According to r2SCAN meta-GGA, RuCaO₅ in #9 has a crystallographic density Dx of 3.63 g/cm^3, a formation energy ΔEcp relative to the most competing phases of 226 meV/atom and an E_coh of 4.56 eV per atom.

At the r2SCAN meta-GGA level, Nb₂Ti₃Sb in #164 shows a crystallographic density Dx of 6.85 g/cm^3, an E_coh of 5.01 eV per atom and a D(EF) of 0.499 per eV per atom.

At the HSE06 hybrid DFT level, NbSnO₃F in #14 shows a magnetic moment per atom of 0.00 μ_B/atom.

According to r2SCAN meta-GGA, aluminum monoxycarbide (Al₂CO) in #33 has a magnetic moment per atom of 0.00 μ_B/atom.